First-principles data

1. RhCu₃Ga₃ (P6₃/m, no. 176), (0001) facet, 10.3 Å film: HISS (remark: doubtful) density of states within about 0.2 eV of the Fermi level 0.273 states/eV per atom
2. Sr4YSe5 (I4/m), neutral Sr interstitial, 30-atom cell: mBEEF density of states within about 0.4 eV of the Fermi level 0.325 states/eV per atom
3. RhNiAl2 (P4/mmm), Pt substituting for Rh (next to 8 Al and 6 Ni), 8.33% Pt: DFT-r2SCAN lattice constant a 4.066 Å, lattice constant c 9.191 Å, mean distance from the doped site to its 14 nearest neighbours 2.728 Å, change in volume per atom 0.349 %
4. Ca₄PrB₃O₁₀ (Cm, no. 8): DFT-PBEsol largest spin moment on one atom 1.868 μB